Calculated properties

In7NP6 (space group Cm), Ge_In center (site 3 of 7), 1-in-21 replacement; r2SCAN; substitution energy: 1.09 eV
Au-Ag-Sn compound AuAgSn4 (space group C2/m), As_Sn center, 1-in-16 replacement; HSE06; substitution energy: 0.30 eV
wurtzite-stannite Cu2HgS4Si, Pt_Hg center, 1-in-4 replacement; MACE-MPA-0 (machine-learned potential); substitution energy: 0.60 eV
beta-MgMoO4 (space group C2/m), Hf substituting for Mo (site 1 of 2), 1 in 4; PBEsol (remark: doubtful); substitution energy: 1.37 eV
C6NbSi3Ta2 (space group P3m1), Ge_C center (site 6 of 6), 1-in-24 replacement; r2SCAN; substitution energy: 3.01 eV
Mg3Nb6O11 (magnesium niobium oxide) (space group P-3m1), Zr_Nb center, 1-in-12 replacement; PBEsol; substitution energy: -0.68 eV
ZrTi2N3 (zirconium titanium nitride) (space group P-3m1), C_N center (site 2 of 4), 1-in-24 replacement; PBEsol; substitution energy: 1.76 eV
Fe6GaGe (iron gallium germanide) (space group P4/mmm), Pb_Ge center, 1-in-4 replacement; r2SCAN (remark: doubtful); substitution energy: 2.19 eV
Sr-Ga-Al compound SrGa2Al6 (space group P4/mmm), Si_Al center (site 2 of 3), 1-in-24 replacement; r2SCAN+rVV10 (remark: doubtful); substitution energy: 0.68 eV
ZnTe (zinc telluride) (space group Pmmn), Cd_Zn center (site 1 of 2), 1-in-12 replacement; HSE06 (remark: doubtful: it includes the strain energy of another functional's geometry); substitution energy: 0.15 eV
Ba6Ni5O15 (barium nickel oxide) (space group R32), Ag_Ni center (site 2 of 3), 1-in-5 replacement; PBEsol; substitution energy: 3.37 eV
Sr-Ag-Ga compound Sr2AgGa (space group Amm2), K_Sr center (next to 4 Ag and 3 Ga), 1-in-12 replacement; PBEsol; substitution energy: 0.93 eV